DFT results

Within r2SCAN+rVV10, orthorhombic Hg4PbS5 in #44 is found to have a calculated band gap Eg of 0.9 eV.